DFT results

[PBEsol, with HSE06's band energies] chalcopyrite As2MgSn: μ(m*_DOS/m0)^(3/2) for electrons = 120 cm2/V·s, mobility of electrons parallel to the crystallographic c axis = 4000 cm2/V·s
[DD-r²SCANH with spin-orbit coupling] monazite lanthanum phosphate: bandgap difference (lowest direct − fundamental, DD-r2SCANH) = 0.12 eV
[r2SCAN] InMg2Sm3 (P-3m1): ΔEf = -0.32 eV atom⁻¹
[r2SCAN] MnNb (Pm-3m): net magnetic moment μ = 0.00 μ_B/atom
[r2SCAN] β-Nb2C (P-31m), (2-1-12) surface: specific surface energy = 3.02 J m-2
[r²SCAN, harmonic] LaRh3Sb2 (Pnma), element: Sb: 1D u_rms(Sb) at 298 K (r2SCAN) = 0.0935 Å
[r2SCAN] HgSc2O4 (Fd-3m), (100) surface (remark: may be polar): specific surface energy = 1.25 J m-2
[HSE06] Ag2CdS3SeSn (Pc): calculated band gap = 1.47 eV
[r2SCAN] FeSi3 (P2_1/m), (100) surface, no spin: specific surface energy = 1.58 J m-2
[full matrix elements in PBEsol, on HSE06's bands] zinc-blende gallium phosphide (F-43m): mobility of holes computed using the full matrix elements = 250 cm2/V·s
[r²SCAN+U] F6K2MoNa (Fm-3m), (100) surface: IP = 4.24 eV
[r2SCAN] GeMn3Ti2 (P6_3/mmc): volume per atom = 14.2 Å^3/atom
[AMSET without the carriers' screening of phonons (r²SCAN's bands fitted to HSE06's, with spin-orbit coupling)] Ag2CdSiTe4 (I-42m): relative contribution of polar optical phonons to electron scattering in the pure crystal at 300 K = 96 %, AMSET n-type PF_best/PF_worst at 300 K and the optimal doping for the best axis = 1.1, maximum n-type power factor along the best axis at 300 K (AMSET) = 4.9 μW/(cm K²), σ (AMSET, ne = 10¹⁹ cm⁻³, T = 300 K) = 550 S/cm, μn from AMSET at 300 K and 10¹⁹ electrons/cm³ = 343 cm2/V·s
[r2SCAN] CaCu9Mg2 (P6_3/mmc): volume per atom = 14.3 Å^3/atom
[r2SCAN] orthorhombic calcium metagermanate perovskite: aa component of the lattice thermal conductivity tensor at 300 K (BTE with r2SCAN force constants) = 8.86 W/(m K), κL along b at 300 K (r2SCAN, phonon BTE) = 9.27 W/(m K), κL,c(300 K) from DFT (r2SCAN) + phonon BTE = 8.38 W/(m K), r2SCAN BTE mean free path Λ50 at 50% thermal conductivity accumulation at 300 K = 31.8 nm, mean κ_lat at 300 K with no phonon–isotope scattering (r2SCAN phonon BTE) = 8.94 W/(m K), proportion of heat-carrying phonon scattering due to four-phonon interactions in an r2SCAN BTE calculation at 300 K = 6.5 %
[r2SCAN] Hf4TiC5 (R-3m): ΔEf = -1.04 eV atom⁻¹
[derived from AMSET without the carriers' screening of phonons (r²SCAN's bands fitted to HSE06's, with spin-orbit coupling), and from the phonons' Boltzmann equation (r²SCAN+rVV10)] Cu2Se3Zr (C2/m): maximum n-type thermoelectric figure of merit at 600 K (κL scaled from 300 K) = 0.62
[G0W0 from r²SCAN] AsMgPSn (I2_12_12_1): fast impact-ionisation onset E_onset (electrons, G0W0) = 5.15 eV, one-shot GW band gap adopted for the impact-ionization rate calculation = 1.83 eV, onset of fast hole impact ionization (II) in one-shot GW = 3.6 eV, G0W0 electron lifetime at 15 eV above the CBM = 0.45 fs
[HSE06+D3] Ge3Te4 (R-3m): ΔEf = -0.05 eV atom⁻¹
[Meep, on r²SCAN+rVV10 with the gap of HSE06] O4TiV2 (Fd-3m): wire-grid PER at 193 nm = 5.0 dB, WGP transmittance at 193 nm = 72 %
[r2SCAN] BiScTe3 (R3m): ΔEf = -0.83 eV atom⁻¹
[r2SCAN] Co6Fe5Ge (Immm): ρλ product = 14.9 10⁻¹⁶ Ω m², minimum ρλ over the transport axes = 13.2 10⁻¹⁶ Ω m², resistivity–mean free path product along the least favorable axis = 18.8 10⁻¹⁶ Ω m², degree of current spin polarization (negative when minority-spin dominated) = 85 %
[r²SCAN+rVV10] Ba2I2Te (R-3m), (0001) surface: IP = 6.56 eV
[r2SCAN] Ag3Li (I4/mmm): intraband plasma energy at the r2SCAN level = 7.78 eV, line resistivity at 8 nm linewidth and 300 K (square cross-section, r2SCAN) = 13.7 μΩ-cm, r2SCAN electron-phonon resistivity at 77 K in the Ziman approximation = 0.65 μΩ-cm, Drude momentum relaxation time at T = 300 K calculated with r²SCAN = 21.3 fs, r2SCAN relative temperature coefficient of the electron-phonon resistivity, d(ln ρ)/dT, at 300 K = 0.363 % per K, resistivity ratio of the least conductive to the most conductive direction at the r2SCAN level = 1.09
[r2SCAN] Y5Ge3 (P63/mcm): rigidity modulus = 56 GPa, E = 133 GPa
[HSE06, with r²SCAN's spin-orbit correction] tin disulfide (SnS2) (R-3m): calculated band gap energy Eg of the photodiode material = 2.27 eV
[r2SCAN] PaPt3 (P63/mmc): volume per atom = 18.0 Å^3/atom
[r2SCAN] Hf2OZr2 (P4/mmm): mass density = 9.99 g/cm^3, E_compound − E_competing phases = 55 meV per atom, cohesive energy = 6.57 eV atom⁻¹, Fermi-level density of states = 0.67 per eV per atom
[r²SCAN+D4] Sb8Te3 (R-3m): ΔEf = -0.05 eV atom⁻¹
[HSE06] O6SbSr2Y (Fm-3m): calculated band gap = 5.50 eV
[r2SCAN] Cd2HgO3 (C2/m), (100) surface: specific surface energy = 0.59 J m-2
[HSE06] GeSc2Te4 (C2/m): calculated minimum direct band gap = 1.58 eV